DFT results

## Si₂TaTi(112̄0) surface (No. 187), 7.3 Å film
DFT (PBE) results
average DOS within approximately ±0.2 eV of the Fermi level: 0.741 states/eV per atom

## GeSiW(1 0 0) surface (No. 107), 6.5 Å film
DFT (PBE) results
average DOS within approximately ±0.2 eV of the Fermi level: 0.756 states/eV per atom

## NbWS2Te2 (Cm), sheet, 2 layers
r2SCAN+rVV10 results
average DOS within approximately ±0.2 eV of the Fermi level: 0.579 states/eV per atom

## rutile VO2 (P42/mnm), (001) surface, 5.6 Å film
DFT (PBEsol) results
average DOS within approximately ±0.2 eV of the Fermi level: 0.490 states/eV per atom
spin polarization near the Fermi level: 93.30 %
maximum local spin moment: 0.808 Bohr magnetons